1. (201) twinning interface in monoclinic HfO2: PBEsol (remark: from thin grains and few k-points, so it can be tenths of an eV off; the two grains' band edges are offset, which narrows the gap) calculated band gap 4.05 eV